Rb2CuTaSe4 (space group Fddd), (010) surface, 10.4 Å film
functional: HISS
ionization potential: 5.33 eV

tetragonal barium peroxide (space group I4/mmm, tetragonal), (100) facet, 9.4 Å thick film
functional: HSE06
ionization potential: 4.05 eV

rhombohedral magnesium cyanamide (space group R-3m, rhombohedral), (11-20) facet, 9.8 Å thick film
functional: LDA
ionization potential: 5.80 eV

rhombohedral In5N3As2 (space group R-3m, rhombohedral), (11-20) facet, 3.5 Å thick film
functional: PBEsol
ionization potential: 4.99 eV

tetragonal Cs2SnCl4Br2 (space group I4/mmm, tetragonal), (100) facet, 11.3 Å thick film
functional: PBEsol
ionization potential: 6.90 eV

CdZnO2 (space group Pna21), (010) surface, 13.7 Å film
functional: HLE16
ionization potential: 7.14 eV

orthorhombic Ag2AlF5 (space group Immm, orthorhombic), (010) facet, 14.0 Å thick film
functional: r²SCAN
ionization potential: 7.10 eV

hexagonal BaPdO3 (space group P63mc, hexagonal), (10-10) facet, 4.9 Å thick film
functional: PBEsol
ionization potential: 3.52 eV

CdHfF6, (001) film, about 8 Å thick, with Br for the outermost F
functional: r²SCAN
ionization potential: 8.04 eV

Pb3CdSSe3, sheet
functional: r²SCAN
remark: doubtful
ionization potential: 4.77 eV

RhTeBr, atomically thin sheet
functional: r²SCAN
ionization potential: 5.67 eV

Hf2SnS5Se, neutral Vac_Hf defect (next to 6 S) in a sheet, supercell size: 27 atoms
functional: HSEsol
remark: doubtful
ionization potential: 6.79 eV